Task: estimate the rev-vdW-DF2 result for MoSSe (P-6m2, hexagonal).
Answer: reciprocal of the direction-averaged inverse hole effective mass 0.850 m0

Q: What does PBE+D3(BJ) give for Mo₃NbS₈ (Pmm2, orthorhombic) ((010) in-plane biaxial strain of +2.4%, no out-of-plane cell relaxation)?
A: The calculated E_gap is 0.00 eV.